DFT results

compound  symmetry  case  method  remark  surface energy [J/m²]
SrTl3  Pm-3m  (111) slab, film 8.4 angstroms in thickness  PET-MAD-S 1.6 (machine-learned potential)  -  0.5
CsMo3S3  P63/m  (0001) slab, film 4.4 angstroms in thickness  r2SCAN+rVV10  -  1.1
LaAuN  P4/nmm  (100) slab, film 7.3 angstroms in thickness  r²SCAN  -  1.3
NbV4Fe5  P4/mmm  (110) slab, film 4.0 angstroms in thickness  r²SCAN  doubtful  2.3
Pb2OF2  P42/nmc  (100) slab, film 16.3 angstroms in thickness  SCAN+rVV10  doubtful: it includes the strain energy of another functional's geometry  0.5
TiIrCuAl  F-43m  (110) slab, film 10.7 angstroms in thickness  PBEsol  -  1.9
Mg2NiAg  Fm-3m  (110) surface, 6.7 Å film  HSE06  doubtful: it includes the strain energy of another functional's geometry  1.0
Ca6PdBi2  P-62m  (10-10) slab, film 7.2 angstroms in thickness  r²SCAN  -  0.6
BaTiNiAs2  I-4m2  (100) surface, 8.0 Å film  r2SCAN+rVV10  doubtful: it includes the strain energy of another functional's geometry  1.2
Zr5Ru4Ni  P4/mmm  (101) slab, film 9.5 angstroms in thickness  HSE06  doubtful: it includes the strain energy of another functional's geometry  2.5
CaMgSi2P4  I-4  (100) surface, 9.5 Å film  r²SCAN  doubtful: it includes the strain energy of another functional's geometry  0.9
GaGe2Bi  I-42d  (110) slab, film 4.2 angstroms in thickness  HSE06  doubtful: it includes the strain energy of another functional's geometry  0.6
TiRhPtZn  I-4m2  (100) slab, film 6.0 angstroms in thickness  HSE06  doubtful: it includes the strain energy of another functional's geometry  2.4
Ag4Al  I4/m  (100) slab, film 9.5 angstroms in thickness  MACE-MPA-0 (machine-learned potential)  -  1.0
Ag4Cu3  C2/m  (001) slab, film 7.5 angstroms in thickness  PBEsol  -  1.2
SnGeSeTe  Cc  (010) slab, film 4.2 angstroms in thickness  HISS  doubtful: it includes the strain energy of another functional's geometry  0.1
half-Heusler ZrIrAs  F-43m  (110) slab, film 17.2 angstroms in thickness  HSE06  doubtful: it includes the strain energy of another functional's geometry  1.9
Ga5Al7  C2/m  (100) surface, 13.1 Å film  HSE06  doubtful: it includes the strain energy of another functional's geometry  0.7
Fe3Co2Pt  P-3m1  (10-10) slab, film 3.5 angstroms in thickness  PBEsol  -  2.4
Ti2TaW2Mo4  C2/m  (001) slab, film 20.1 angstroms in thickness  HSE06  doubtful: it includes the strain energy of another functional's geometry  2.8
Hf2ZrNbN4  I-4m2  (100) slab, film 11.2 angstroms in thickness  r²SCAN  -  1.5
La3Rh2NiSn3  P-62m  (10-10) slab, film 6.5 angstroms in thickness  PBEsol  -  1.2
Ag2CdSiS3Te  Cm  (010) surface, 15.7 Å film  optB88-vdW  doubtful: it includes the strain energy of another functional's geometry  0.5
TaNbC2  I41/amd  (001) surface, 8.9 Å film  vdW-DF  doubtful: it includes the strain energy of another functional's geometry  1.5